Simulation summary

formula & system & method & remark & result \\
\hline
F⁻-induced Ga–O bond scission in the Ga$_{2}$O$_{3}$ model cluster Ga(OH)$_{2}$(H$_{2}$O)-OGa(OH)$_{2}$(H$_{2}$O) in water & microsolvated by 3 extra waters, 1 mol/L etchant, metal binds the entering ligand first & ωB97M-V/C-PCM//B3LYP-D4 & this method missed its lab check; includes the metal's uptake of water; the metal may hold too few waters; forms with a further bridge, which can be much lower, were left out & Gibbs energy of the reactant complex relative to the separated reactants (25 °C) -17.3 kJ/mol; Gibbs energy of the first transition state relative to the separated reactants (Ga-F forms, 25 °C) 7.6 kJ/mol; Gibbs energy of the intermediate relative to the separated reactants (with the bond whole and a new group other than water on the metal, 25 °C) -40.1 kJ/mol; Gibbs energy of the second transition state relative to the separated reactants (Ga-O breaks, 25 °C) -18.5 kJ/mol; Gibbs energy of the product complex relative to the separated reactants (25 °C) -25.1 kJ/mol \\
aqueous-phase reaction GeH(GeH$_{3}$)(SiH$_{3}$)-GeH$_{3}$ + F⁻ (Ge–Ge cleavage, SiGe cluster model) & adduct-free direct pathway, 1 M etchant, 3 added explicit waters & ωB97M-V/C-PCM//B3LYP-D4 & this method missed its lab check & Gibbs energy of the reactant complex relative to the separated reactants (25 °C) 46.6 kJ/mol; Gibbs energy of the intermediate relative to the separated reactants (with the bond broken and a new group on the center, 25 °C) 134.4 kJ/mol; Gibbs energy of the second transition state relative to the separated reactants (Ge-O forms and H transfer, 25 °C) 159.7 kJ/mol; Gibbs energy of the product complex relative to the separated reactants (25 °C) 73.7 kJ/mol \\
aqueous cleavage of the Si-O bond of Si(OH)3-OSO2OH (a cluster model of SiO2 in sulfuric acid) by OH⁻ & associative pathway, 3 additional explicit waters, etchant concentration 1 mol/L & PBE0-D3(BJ)/SMD//B3LYP-D4 & this method missed its lab check & Gibbs energy of the reactant complex relative to the separated reactants (25 °C) -139.7 kJ/mol; Gibbs energy of the first transition state relative to the separated reactants (Si-O forms, 25 °C) -95.3 kJ/mol; Gibbs energy of the intermediate relative to the separated reactants (adduct, 25 °C) -106.8 kJ/mol; Gibbs energy of the second transition state relative to the separated reactants (Si-O breaks and 2 H transfers, 25 °C) -100.2 kJ/mol; Gibbs energy of the product complex relative to the separated reactants (25 °C) -148.2 kJ/mol \\
Ge–Ge bond scission in Ge(GeH$_{3}$)(OH)$_{2}$-GeH$_{3}$ (Ge cluster model) by aqueous OH⁻ in the presence of N(CH$_{3}$)$_{4}$⁺ & associative mechanism, 3 additional explicit waters, preformed etchant complex at 1 mol/L & r2SCAN-D4/SMD//B3LYP-D4 & this method missed its lab check & Gibbs energy of the reactant complex relative to the separated reactants (25 °C) -4.6 kJ/mol; Gibbs energy of the first transition state relative to the separated reactants (Ge-O forms, 25 °C) 31.1 kJ/mol; Gibbs energy of the first intermediate relative to the separated reactants (adduct, 25 °C) 17.2 kJ/mol; Gibbs energy of the second transition state relative to the separated reactants (Ge-Ge breaks, 25 °C) 51.6 kJ/mol; Gibbs energy of the second intermediate relative to the separated reactants (with the bond broken and a new group on the center, 25 °C) 35.8 kJ/mol; Gibbs energy of the third transition state relative to the separated reactants (H transfer, 25 °C) 49.4 kJ/mol \\
breaking of the germanium-hydrogen bond in GeH(SiH$_{3}$)$_{2}$-H (a molecular model of SiGe) by the F⁻ ion in water & adduct-free direct pathway, 1 M etchant, 3 added explicit waters & LC-ωPBE-D3(BJ)/SMD//B3LYP-D4 & this method missed its lab check & Gibbs energy of the reactant complex relative to the separated reactants (25 °C) 36.8 kJ/mol; Gibbs energy of the transition state relative to the separated reactants (Ge-O forms, Ge-H breaks and H transfer, 25 °C) 193.7 kJ/mol; Gibbs energy of the product complex relative to the separated reactants (25 °C) 63.6 kJ/mol \\
the aqueous cleavage of the Si-O bond of Si(OSiH3)3-OSiH3 (a cluster model of SiO2) by OH⁻ & 3 further explicit waters, etchant at 1 mol/L, associative path & ωB97M-V/SMD//B3LYP-D4 & this method missed its lab check & Gibbs energy of the reactant complex relative to the separated reactants (25 °C) 41.5 kJ/mol; Gibbs energy of the first transition state relative to the separated reactants (Si-O forms, 25 °C) 54.2 kJ/mol; Gibbs energy of the intermediate relative to the separated reactants (adduct, 25 °C) 1.8 kJ/mol; Gibbs energy of the second transition state relative to the separated reactants (Si-O breaks, 25 °C) 28.5 kJ/mol; Gibbs energy of the product complex relative to the separated reactants (25 °C) -9.6 kJ/mol \\
aqueous In-P scission with HF$_{2}$⁻ as the etching species (In(OH)$_{2}$(H$_{2}$O)-PH$_{2}$ cluster for InP) & microsolvated by 3 extra waters, 1 mol/L etchant, metal binds the entering ligand first & ωB97M-V/SMD//B3LYP-D4 & this method missed its lab check; includes the metal's uptake of water; the metal may hold too few waters & Gibbs energy of the reactant complex relative to the separated reactants (25 °C) -17.8 kJ/mol; Gibbs energy of the first transition state relative to the separated reactants (In-F forms, 25 °C) 5.8 kJ/mol; Gibbs energy of the first intermediate relative to the separated reactants (with the bond whole and a new group other than water on the metal, 25 °C) -30.0 kJ/mol; Gibbs energy of the second transition state relative to the separated reactants (H transfer, 25 °C) 44.9 kJ/mol; Gibbs energy of the second intermediate relative to the separated reactants (with the bond whole and a new group other than water on the metal, 25 °C) 6.4 kJ/mol; Gibbs energy of the third transition state relative to the separated reactants (In-P breaks, 25 °C) 10.7 kJ/mol \\
the aqueous cleavage of the Si-O bond of SiF3-OSiH3 (a cluster model of SiO2) by HF with acetic acid & 3 further explicit waters, etchant at 1 mol/L, its parts already together, associative path & LC-ωPBE-D3(BJ)/SMD//B3LYP-D4 & this method missed its lab check & Gibbs energy of the reactant complex relative to the separated reactants (25 °C) 25.0 kJ/mol; Gibbs energy of the first transition state relative to the separated reactants (Si-F forms and H transfer, 25 °C) 27.5 kJ/mol; Gibbs energy of the first intermediate relative to the separated reactants (adduct, 25 °C) -1.8 kJ/mol; Gibbs energy of the second transition state relative to the separated reactants (Si-O forms and 2 H transfers, 25 °C) 13.5 kJ/mol; Gibbs energy of the second intermediate relative to the separated reactants (adduct, 25 °C) -8.6 kJ/mol; Gibbs energy of the third transition state relative to the separated reactants (Si-O breaks, 25 °C) 21.6 kJ/mol \\
the aqueous cleavage of the Ge-O bond of Ge(OH)3-OSiH3 (a cluster model of SiGe's oxide) by HBr & 3 further explicit waters, etchant at 1 mol/L, its parts already together, associative path & PBE0-D3(BJ)/SMD//B3LYP-D4 & this method missed its lab check & Gibbs energy of the reactant complex relative to the separated reactants (25 °C) 11.6 kJ/mol; Gibbs energy of the intermediate relative to the separated reactants (adduct, 25 °C) 44.7 kJ/mol; Gibbs energy of the second transition state relative to the separated reactants (Ge-O breaks, 25 °C) 47.7 kJ/mol; Gibbs energy of the product complex relative to the separated reactants (25 °C) 21.1 kJ/mol \\
breaking of the Si-N bond of the SiN_x model cluster Si(OH)$_{3}$-NH$_{2}$ by the H$_{3}$PO$_{4}$/H$_{3}$O⁺ pair in water & associative mechanism, 3 additional explicit waters, preformed etchant complex at 1 mol/L & LC-ωPBE-D3(BJ)/SMD//B3LYP-D4 & this method missed its lab check & Gibbs energy of the reactant complex relative to the separated reactants (25 °C) -18.8 kJ/mol; Gibbs energy of the first transition state relative to the separated reactants (Si-O forms, 25 °C) -11.4 kJ/mol; Gibbs energy of the intermediate relative to the separated reactants (adduct, 25 °C) -45.2 kJ/mol; Gibbs energy of the second transition state relative to the separated reactants (Si-N breaks and H transfer, 25 °C) -16.5 kJ/mol; Gibbs energy of the product complex relative to the separated reactants (25 °C) -94.8 kJ/mol \\
aqueous cleavage of the Si-O bond of SiH2(SiH3)-OH (a cluster model of silicon) by HF2⁻ & associative pathway, 3 additional explicit waters, etchant concentration 1 mol/L & LC-ωPBE-D3(BJ)/SMD//B3LYP-D4 & this method missed its lab check & Gibbs energy of the reactant complex relative to the separated reactants (25 °C) 22.2 kJ/mol; Gibbs energy of the first transition state relative to the separated reactants (Si-F forms, 25 °C) 61.0 kJ/mol; Gibbs energy of the intermediate relative to the separated reactants (adduct, 25 °C) 31.9 kJ/mol; Gibbs energy of the second transition state relative to the separated reactants (Si-O breaks and 2 H transfers, 25 °C) 44.3 kJ/mol; Gibbs energy of the product complex relative to the separated reactants (25 °C) -0.1 kJ/mol \\
the aqueous cleavage of the Ga-O bond of [Ga(OH)3-OSi(OH)3]⁻ (a cluster model of a silicate of Ga) by HF with H3O⁺ & 3 further explicit waters, etchant at 1 mol/L, its parts already together, a path on which the metal first binds the new group & r2SCAN-D4/SMD//B3LYP-D4 & this method missed its lab check; includes the metal's uptake of water; the metal may hold too few waters; forms with a further bridge, which can be much lower, were left out & Gibbs energy of the reactant complex relative to the separated reactants (25 °C) -47.1 kJ/mol; Gibbs energy of the first transition state relative to the separated reactants (Ga-F forms, 25 °C) -22.3 kJ/mol; Gibbs energy of the first intermediate relative to the separated reactants (with the bond whole and a new group other than water on the metal, 25 °C) -58.5 kJ/mol; Gibbs energy of the second transition state relative to the separated reactants (H transfer, 25 °C) -53.3 kJ/mol; Gibbs energy of the second intermediate relative to the separated reactants (with the bond whole and a new group other than water on the metal, 25 °C) -50.0 kJ/mol; Gibbs energy of the third transition state relative to the separated reactants (Ga-O breaks, 25 °C) -32.6 kJ/mol \\